First-principles data

Within LAK on r2SCAN geometries, an O atom (bonded to 2 Ga and 1 Zn; 3.82 Å from the defect) at an O vacancy (charge +2; the missing O was bonded to 1 In, 1 Ga and 2 Zn; nearest metals Zn at 2.2 Å, Zn at 2.4 Å, In at 2.4 Å, Ga at 3.0 Å and In at 3.6 Å) in non-crystalline InGaZnO₄ (remark: such values missed their lab check; a learned potential made the glass; includes a lasting rearrangement of the glass) is found to have a quadrupole coupling C_Q of ¹⁷O of 3.76 MHz.

Within LAK on r2SCAN geometries, an O atom (neighbours Zn at 2.01 Å (which has 4 O), In at 2.08 Å (5 O), In at 2.09 Å (5 O); 2.56 Å from the defect) at an O vacancy holding one H (charge +1; as H on metal; the missing O was bonded to 1 In and 2 Ga; nearest metals Ga at 1.8 Å, In at 2.0 Å, Ga at 2.7 Å, Zn at 3.2 Å and In at 3.3 Å) in amorphous 2:1:1 indium-gallium-zinc oxide (remark: such values missed their lab check; a learned potential made the glass) is found to have a quadrupole coupling C_Q of ¹⁷O of 3.45 MHz and a field-gradient asymmetry η of 0.61.